We ran TASK on CsK2TlCl4 (P2/m) (+1.5% biaxial strain in the (010) plane) (remark: doubtful) and found that its hole eff. mass (directional harmonic avg.) is 2.523 m_0.
We ran r²SCAN+D3(BJ) on GaAlSe2 (P-6m2) and found that its hole eff. mass (directional harmonic avg.) is 0.401 m_0, its Hill shear modulus is 19.56 GPa, its aggregate Young's modulus Y (VRH) is 48.55 GPa, its single-crystal elastic constant C11 is 103.4 GPa and its single-crystal elastic constant C12 is 27.63 GPa.
We ran r²SCAN+rVV10 on triclinic Ag2Mo2O7 (-2% biaxial strain in the (100) plane) (remark: doubtful) and found that its hole eff. mass (directional harmonic avg.) is 2.146 m_0.
We ran r2SCAN on NaLiZnSe2 (P3m1) and found that its hole eff. mass (directional harmonic avg.) is 0.583 m_0.
We ran GLLB-SC on R-Nb2O5 (-1.2% uniaxial strain along [001]) and found that its hole eff. mass (directional harmonic avg.) is 2.185 m_0.
We ran PBEsol+D3 on Zn5SeTe4 (I-4) and found that its hole eff. mass (directional harmonic avg.) is 0.203 m_0.
We ran r2SCAN on face-centered cubic Ar (at 4.5 GPa) (remark: doubtful) and found that its hole eff. mass (directional harmonic avg.) is 1.635 m_0.
When calcite-type InBO3 (R-3c) (+2% uniaxial strain along [1-100], other dimensions held) is calculated with LDA, the hole eff. mass (directional harmonic avg.) is 1.477 m_0, the strain energy is 4.227 meV per atom and the applied uniaxial stress (σ > 0 for tension) is 6.434 GPa.
When LiSr2AuO4 (P4/mmm) (-2% biaxial strain in the (001) plane) is calculated with PBEsol, the hole eff. mass (directional harmonic avg.) is 1.242 m_0, the strain energy is 10.47 meV per atom and the mean biaxial stress (tension positive) is -6.260 GPa.
We ran HSE06 on Na2PuCl6 (C2/m) (remark: doubtful) and found that its hole eff. mass (directional harmonic avg.) is 2.069 m_0.
When Na2ZnGeTe4 (I-4) is calculated with r2SCAN, the hole eff. mass (directional harmonic avg.) is 0.430 m_0.
When InAlO3 (R3c) (-1.5% biaxial strain in the (0001) plane) is calculated with rev-vdW-DF2, the hole eff. mass (directional harmonic avg.) is 2.151 m_0.
We ran r²SCAN+rVV10 on GeFBr (C2/m) and found that its hole eff. mass (directional harmonic avg.) is 0.869 m_0.
We ran LDA on C2H8N2 (P21/c) (at 3 GPa) (remark: doubtful) and found that its hole eff. mass (directional harmonic avg.) is 1.030 m_0.
When C4H5BrAtN3 (P-1) is calculated with TASK (remark: doubtful), the hole eff. mass (directional harmonic avg.) is 6.065 m_0.
When CaCdMo2O8 (I-4) is calculated with LDA (remark: doubtful), the hole eff. mass (directional harmonic avg.) is 2.258 m_0.
We ran GFN1-xTB (tight binding) on Si3C4 (C2/m) (+1.5% shear strain between [100] and [010]) and found that its hole eff. mass (directional harmonic avg.) is 0.593 m_0, its strain energy is 1.195 meV per atom and its shearing stress is 2.413 GPa.
We ran rVV10 on C18H12F4 (P-1) (+1% uniaxial strain along [010]) (remark: doubtful: the cell isn't fully relaxed) and found that its hole eff. mass (directional harmonic avg.) is 0.604 m_0, its strain energy is -0.041 meV per atom and its applied uniaxial stress (σ > 0 for tension) is 0.131 GPa.
We ran PBEsol on Pb2LaTaO6 (C2/m) and found that its hole eff. mass (directional harmonic avg.) is 0.819 m_0.
When PbSnMg2Se4 (R3m) is calculated with r2SCAN, the hole eff. mass (directional harmonic avg.) is 0.246 m_0.
We ran r2SCAN on NaCa2BiO5 (Immm) (remark: doubtful: two programs disagree under PBEsol) and found that its hole eff. mass (directional harmonic avg.) is 2.062 m_0.
We ran PBEsol on Nb3VO8F4 (Pmm2) and found that its hole eff. mass (directional harmonic avg.) is 1.615 m_0.
When Zn2SiO4 (I-42d) (-1% uniaxial strain along [001]) is calculated with TPSS (remark: doubtful), the hole eff. mass (directional harmonic avg.) is 2.696 m_0.
When Lu2Cu2SrPbS6 (Amm2) is calculated with MS-PBEl (remark: doubtful), the hole eff. mass (directional harmonic avg.) is 1.213 m_0.